1. α-alumina [R-3c, no. 167], Ag interstitial defect, lowest formation energy configuration for each q: r²SCAN (remark: the same atoms are lower as another defect; not checked against measurements) relaxation volume (charge +3, Fermi level at the valence band top) 21.4 Å³, relaxation volume (charge +3, Fermi level at the conduction band bottom) 45.2 Å³
2. wurtzite gallium nitride, Mn substituting for Ga paired with Si substituting for Ga, lowest formation energy configuration for each q: HSE (remark: not checked against measurements) relaxation volume (charge 0) -1.4 Å³, slope of the formation energy with tensile biaxial strain in the (001) plane (charge 0) 35 meV/%, slope of the formation energy with tensile strain under uniaxial stress along [100] (charge 0) 12 meV/%
3. monoclinic hafnium oxide, Ti substituting for Hf paired with a Li interstitial defect, lowest formation energy configuration for each q: r²SCAN (remark: not checked against measurements) relaxation volume (charge -1, Fermi level at the valence band top) 4.1 Å³, relaxation volume (charge -1, Fermi level at the conduction band bottom) 3.2 Å³